DFT results

Calculations on Bi₂Cu₂O₂STe(1 0 2) surface (P4mm) (terminated by O over Cu and Te, from the bulk band edges) with HSE06 yield an electron affinity (EA) of 4.1 eV. With HSE06, we obtain for Ag₂Te₃Zr(4 0 1̄) surface (C2/m) (terminated by Te over a half layer of Ag and Te, from the bulk band edges) an electron affinity (EA) of 4.2 eV. Calculations on AlFeLa₂O₆(101̄1) surface (R3̄) (terminated by O over a half layer of Al and LaO, from the bulk band edges) with HSE06 yield an electron affinity (EA) of 3.3 eV. With HSE06, we obtain for NaTb(SO₄)₂·H₂O(101̄0) surface (P3₁21) (terminated by O over 3 O, H (out of OH), a half layer of H, S, NaTbO, S, a half layer of H and OH, from the bulk band edges) (remark: 4f levels left out) an electron affinity (EA) of 0.8 eV. Calculations on BaMnO₄Rb(1 0 1) surface (Pnma) (terminated by 2 O over Rb, from the bulk band edges) with r²SCAN+U yield an electron affinity (EA) of 2.4 eV. With HSE06, we obtain for Ca₃Cu₂O₅(0 0 1) surface (Immm) (terminated by O over Ca, from the bulk band edges) an electron affinity (EA) of 1.7 eV. With r²SCAN, we obtain for delafossite silver gallium oxide(011̄5) surface (R3̄m) (terminated by a half layer of Ag over O, from the bulk band edges) an electron affinity (EA) of 3.9 eV. Calculations on Ba₂NbO₆Tb(1 1 0) surface (I4/m) (terminated by O over TbNbO₂, from the bulk band edges) with r²SCAN (remark: 4f levels left out) yield an electron affinity (EA) of 2.1 eV. Calculations on P₂S₇(1 1 0) surface (P2₁/c) (terminated by S (out of PS) over S, S, P (out of PS) and S, from the bulk band edges) with HSE06 yield an electron affinity (EA) of 3.9 eV. Calculations on OPrSbZn(0 0 1) surface (P4/nmm) (terminated by a half layer of Zn over Sb, from the bulk band edges) with r²SCAN (remark: 4f levels left out) yield an electron affinity (EA) of 4.3 eV. With r²SCAN+rVV10, we obtain for As₂Ca₂OSr₂(0 0 1) surface (I4/mmm) (terminated by Sr over As, from the bulk band edges) an electron affinity (EA) of 1.7 eV. With r²SCAN, we obtain for Ba₂InIrO₆(0 0 1) surface (C2/m) (terminated by a half layer of In over O, from the bulk band edges) an electron affinity (EA) of 4.1 eV.